{"compound": "Cs3OI", "space_group": "Pm-3m, No. 221", "method": "DFT (r2SCAN)", "D_calc [g/cm³]": 4.45, "energy relative to competing phases [meV per atom]": 72, "E_coh per atom [eV atom⁻¹]": 2.61}
{"compound": "KMnTe2", "space_group": "I-4m2", "method": "r2SCANh", "maximum on-site magnetic moment [μB]": 4.33, "μ_0M_s [T]": 0.34, "magnetic energy difference ΔE = E_other − EFM (lowest-energy other order) [meV per magnetic atom]": 11}
{"compound": "Mo5Si2", "space_group": "I41/amd", "method": "DFT (r2SCAN)", "E_f [eV atom⁻¹]": -0.02}
{"compound": "Co2Mn3Ge5", "space_group": "P3m1, No. 156", "method": "DFT (r2SCAN)", "remark": "the magnetic order is undecided", "maximum on-site magnetic moment [μB]": 4.05, "μ_0M_s [T]": 0.81, "magnitude of the spin polarisation of the Fermi-level density of states [%]": 28, "magnetic energy difference ΔE = E_other − EFM (lowest-energy other order) [meV per magnetic atom]": -13}
{"compound": "NaBC2O6", "space_group": "C2, No. 5", "method": "DFT (r2SCAN)", "D_calc [g/cm³]": 2.19, "energy relative to competing phases [meV per atom]": 12, "E_coh per atom [eV atom⁻¹]": 5.77}
{"compound": "GaMn3V2", "space_group": "P-3m1, No. 164", "method": "DFT (r2SCAN)", "E_f [eV atom⁻¹]": -0.30}
{"compound": "ZrSc2BaO6", "space_group": "C2/m, No. 12", "method": "DFT (r2SCAN)", "net magnetic moment μ [μB per atom]": 0.00}
{"compound": "NiWP", "space_group": "P-62m, No. 189", "method": "DFT (PBEsol)", "D_calc [g/cm³]": 12.55, "energy relative to competing phases [meV per atom]": 2, "total density of states (TDOS) at EF [per eV per atom]": 0.78}